Calculated properties

Within r2SCAN+D3(BJ), Sb3AsS2Se4 (Cm) is found to have a formation energy per atom of -0.25 eV per atom.
SrTaN2 (R-3m) was studied in RPA@r2SCAN, where its formation energy per atom equals -1.10 eV per atom.
Within r2SCAN+D3(BJ)-ATM, YLuGa2Te6 (Cm) is found to have a formation energy per atom of -0.98 eV per atom.
InAl3N3As (Pm) was studied in r2SCAN+SOC, where its formation energy per atom equals -0.81 eV per atom.
Within r²SCAN, Ag3NbSeTe3 (R3m) is found to have a formation energy per atom of -0.26 eV per atom.
Within AM05, Rb2IBrF2 (Cmcm) (remark: doubtful: it includes the strain energy of another functional's geometry) is found to have a formation energy per atom of -1.80 eV per atom.
ZrTiO4 (Pc) was studied in r²SCAN (remark: doubtful: two programs disagree under PBEsol), where its formation energy per atom equals -3.52 eV per atom. As measured, ZrTiO4 (Pbcn) has a formation enthalpy of -2024.1 kJ/mol (298 K).
BaSrTiSeS3 (P21) was studied in MACE-MPA-0 (machine-learned potential), where its formation energy per atom equals -1.77 eV per atom.
Within PET-OMat-S (machine-learned potential), Ti3In (Pm-3m) is found to have a formation energy per atom of -0.14 eV per atom.
Within PET-OMAD-S+D3(BJ) (machine-learned potential), RbIBr2 (R-3m) is found to have a formation energy per atom of -1.28 eV per atom.
Within r²SCAN, Ba4In5GaSi2 (Imm2) is found to have a formation energy per atom of -0.51 eV per atom.
Y3Te2Se (P-3m1) was studied in DFT-LDA, where its formation energy per atom equals -1.60 eV per atom.